Simulation summary

Compound, System, Functional, Result
reactant complex of the gas-phase protolysis NbH3Cp2 + HCl → NbH2Cp2Cl + H2, singlet, ωB97X-D3(BJ), Nb-H bond length (bond that breaks during the reaction) 1.75 Å; Nb-H Mayer bond order (bond broken by the reaction) 0.80; H-Cl bond length (bond that breaks during the reaction) 1.32 Å; H-Cl Mayer bond order (bond broken by the reaction) 0.86; distance between the Nb and Cl atoms that become bonded in the reaction 4.01 Å; MBO of the Nb–Cl bond that forms in the reaction 0.06
the gas-phase protolysis NbHF4 + H2 → NbH2F3 + HF, -, ωB97X-D3(BJ), "new Nb–H bond length in the first product 1.73 Å; Mayer bond order of the new Nb-H bond in the first product 0.98; Hirshfeld charge of Nb in the first product 0.95 e; H-F distance (new bond, second product) 0.93 Å; Mayer's bond order for the new hydrogen-fluorine bond in the second-listed product 0.97"